Calculated properties

PtAu3 in P-6m2, (11-20) slab, 7.0 Å film by HISS (remark: doubtful) => DOS within ~0.2 eV of EF 0.303 states/eV per atom
Pd2AuBi4 in R-3m, (10-11) surface, 11.8 Å film by DFT-HSE06 (remark: doubtful) => DOS within ~0.2 eV of EF 0.242 states/eV per atom
LaSnSe in I4/mmm, (100) slab, 4.2 Å film by DFT-PBEsol => DOS within ~0.2 eV of EF 0.767 states/eV per atom
IrCo2Ga in F-43m, (110) slab, 6.2 Å film by vdW-DF => DOS within ~0.2 eV of EF 1.386 states/eV per atom, spin polarization near the Fermi level -69.63 %, maximum atom-resolved spin moment 1.860 μ_B
Ba4Zn2In in R-3m, (10-11) slab, 14.6 Å film by vdW-DF => DOS within ~0.2 eV of EF 0.768 states/eV per atom
SrCoRuGe2 in I-4m2 by DFT (LDA) => DOS within ~0.2 eV of EF 0.508 states/eV per atom
Ru2NiCuAl4 in I4mm, (100) slab, 6.0 Å film by HSE12s => DOS within ~0.2 eV of EF 0.438 states/eV per atom
Fe6Co in R-3m, (0001) slab, 17.0 Å film by DFT-PBEsol => DOS within ~0.2 eV of EF 0.931 states/eV per atom, spin polarization near the Fermi level 19.66 %, maximum atom-resolved spin moment 2.834 μ_B
MgSc3In in Cmcm, (001) slab, 4.6 Å film by DFT-r2SCAN => DOS within ~0.2 eV of EF 1.293 states/eV per atom
Hf2Ti2N3 in C2/m by r2SCAN+rVV10+SOC => DOS within ~0.2 eV of EF 0.416 states/eV per atom
Hf2SiAsTe2 in P-4m2, 2D form, 1 layer by MVS => DOS within ~0.2 eV of EF 0.197 states/eV per atom
LaIrIn2 in Cmcm, (001) slab, 8.1 Å film by rev-vdW-DF2 => DOS within ~0.2 eV of EF 0.737 states/eV per atom
Sr2Ag, film, in (101) orientation,, about 10 Å thick, with Ba for the outermost Sr by SOGGA => DOS within ~0.2 eV of EF 0.944 states/eV per atom
V4MoPt5 in P4/mmm, (110) slab, 5.7 Å film by DFT-r2SCAN => DOS within ~0.2 eV of EF 1.046 states/eV per atom
MoPt5 in Cmmm by TM => DOS within ~0.2 eV of EF 1.107 states/eV per atom
Ag5Al, film, in (11-20) orientation,, about 9 Å thick ({110} on the underlying cubic axes), with Au for the outermost Ag by DFT-HSE06 (remark: doubtful) => DOS within ~0.2 eV of EF 0.314 states/eV per atom
WPd4 in R-3m, (10-11) slab, 7.1 Å film by DFT-r2SCAN => DOS within ~0.2 eV of EF 1.318 states/eV per atom
La3ZnN in R-3c by DFT-PBEsol => DOS within ~0.2 eV of EF 0.618 states/eV per atom
Ta5RhPt4 in P4/mmm, (101) slab, 11.1 Å film by mBEEF => DOS within ~0.2 eV of EF 0.839 states/eV per atom
Mg4GaSn, film, in (101) orientation,, about 11 Å thick ({111} on the underlying cubic axes), with Li for the outermost Mg by DFT-PBEsol (remark: doubtful) => DOS within ~0.2 eV of EF 0.515 states/eV per atom
Ir in P63/mmc by HISS => DOS within ~0.2 eV of EF 0.714 states/eV per atom, average Fermi velocity 7.673 10⁵ m/s
ZrTi3Ge2 in I4mm, (100) slab, 5.6 Å film by HSEsol => DOS within ~0.2 eV of EF 0.776 states/eV per atom
MnS2 in R-3m by rVV10+SOC => DOS within ~0.2 eV of EF 0.288 states/eV per atom, maximum atom-resolved spin moment 2.857 μ_B, maximum magnitude of the site-projected orbital moment 0.001 μ_B [experiment: MnS2 (Pa-3): ordered moment 5 μB (for Mn, 4.2 K)]
Pd3Ag4 in Immm by vdW-DF3-opt1 => DOS within ~0.2 eV of EF 0.364 states/eV per atom
BaAg2Al2 in I4/mmm, (100) slab, 8.9 Å film by DFT (LDA) => DOS within ~0.2 eV of EF 0.567 states/eV per atom
InGa2Te4 in I-42m, (101) slab, 16.3 Å film by AM05 => DOS within ~0.2 eV of EF 0.417 states/eV per atom
HfGe2BiO8 in I-4m2, (100) surface, 6.8 Å film by DFT-HSE06 => DOS within ~0.2 eV of EF 0.150 states/eV per atom
Mg7InSn2 in I4/mmm by DFT-HSE06 => DOS within ~0.2 eV of EF 0.177 states/eV per atom
RhPtGe2 in Pmn2_1, (100) slab, 9.1 Å film by DFT-r2SCAN => DOS within ~0.2 eV of EF 0.454 states/eV per atom
Ba4Mg5Y, film, in (110) orientation,, about 12 Å thick (on the ordered crystal's own axes), with La for the outermost Ba by DFT-r2SCAN => DOS within ~0.2 eV of EF 1.140 states/eV per atom
LuAu4 in I4/m, (100) slab, 9.9 Å film by BLYP => DOS within ~0.2 eV of EF 0.370 states/eV per atom
Rh8Pt, film, in (110) orientation,, about 11 Å thick ({100} on the underlying cubic axes), with Ir for the outermost Rh by DFT-r2SCAN => DOS within ~0.2 eV of EF 1.292 states/eV per atom